| formula | space group | theory | result |
|---|---|---|---|
| ThCu2 | P6/mmm | r²SCAN | bulk modulus B 102 GPa |
| LuScAs2 | R-3m | r²SCAN | modulus of elasticity in shear 62.4 GPa; Young's modulus E 152 GPa |